At the ωB97M-V//ωB97X-D3(BJ) level, gaseous Mo(OHCH2O)(OH)I2 (remark: the singlet is spin-contaminated, so the true gap may be twice this) shows an energy of the singlet relative to the triplet of 38.7 kJ/mol.
According to DFT-r2SCAN, TiSi2 (Fddd) (C54 phase, b < a < c, uniaxial tension along [101], all other stress components relaxed) has a strain energy (at 15% tensile strain) of 175.4 meV/atom, a strain energy (at 15.7% tensile strain) of 187.9 meV/atom, a strain energy (at 16.2% tensile strain) of 198.9 meV/atom, a strain energy (at 16.9% tensile strain) of 210.6 meV/atom and a strain energy (at 17.5% tensile strain) of 221.8 meV/atom.
At the r²SCAN-D4//PBE0-D3(BJ) level, the gas-phase reaction YCp2Me → YCp2 + Me (remark: not checked against measurements) shows a bond dissociation enthalpy at 298 K of 267.1 kJ/mol.
At the r²SCAN + T-matrix and Boltzmann transport level, a vacancy on In's site in wurtzite InN (P63mc) (charge -3, no free-carrier scattering, averaged over directions) (remark: this method missed its lab check on dopants that give free carriers; the defect's scattering is probably a little low; a lower structure may have been missed; this charge state may not be the stable one) shows a threshold defect concentration (lowering the lattice thermal conductivity at 300 K by 10%) of 2.1e+18 cm⁻³ and a threshold defect concentration (lowering the lattice thermal conductivity at 300 K by 50%) of 2.7e+19 cm⁻³.
At the HSE06-D3(BJ)//r²SCAN+rVV10 level, the reaction N-H* + Ru(EtCp)(dmpd) → N-Ru(EtCp)* + Hdmpd (Ru(EtCp)(dmpd) = (2,4-dimethylpentadienyl)(ethylcyclopentadienyl)ruthenium) at a full inhibitor layer of acetylacetone (enol) (bound by Hacac + NH2* → C5H7O2* + NH3; 3.4 per nm²), less one molecule per cell, on amorphous Si3N4 surface with 4.3 NH2 nm⁻² and 4.3 NH nm⁻² (1.16 nm² of surface per supercell) (remark: not checked against measurements; a higher saddle may lie on the way; crowded by its periodic images; from a constrained structure, not a true saddle; its edge-sharing tetrahedra may be unusually reactive; one patch of a glass that a learned potential made; the constraint may raise the top; the slab has a lower form) shows an activation barrier (from the adsorbed state) of 3.22 eV.
At the LAK on r²SCAN geometries level, an H atom (of a hydroxyl; nearest O at 1.008 and 1.61 Å; its O has In at 2.08 Å (which has 5 O), In at 2.12 Å (5 O)) at interstitial H (charge -1; as a hydroxyl; nearest metals In at 2.6 Å, In at 2.6 Å, In at 2.8 Å, In at 2.9 Å and In at 3.0 Å) in amorphous In-Ga-Zn-O (In:Ga:Zn = 10:1:1) (remark: such values missed their lab check, which had only other elements; a learned potential made the glass; it may ionize in a larger cell; metals trap two of the electrons, and in HSE06 such forms are almost never as stable as charge +1; includes a lasting rearrangement of the glass) shows a quadrupole coupling C_Q of ²H of 0.169 MHz and a field-gradient asymmetry η of 0.09.
According to r²SCAN+rVV10, benzene adsorbed on hydroxylated monoclinic ZrO2(-111), with 4.5 bridging OH per nm² (undissociated, 0.75 molecules/nm²) (remark: not checked against measurements) has an adsorption energy (negative if bound) of -0.78 eV.
At the rev-vdW-DF2 level, scission of surface-bound Ti(C6H6)(NH2) into surface-bound Ti(NH2) and C6H6 on the N/Ti termination of TiN(100) (remark: this method missed its lab check) shows an activation barrier from the adsorbed reactant of 1.83 eV.